{"compound": "As-for-Si substitution at plane 4, site 4 (4-fold coordinated by Si) in a-Ti0.50Si0.50-on-Si contact sample 14", "method": "HSE06 (VASP, unrelaxed)", "segregation energy with respect to a bulk site [eV]": -0.275, "shift in the Schottky barrier for electrons [eV]": -0.671}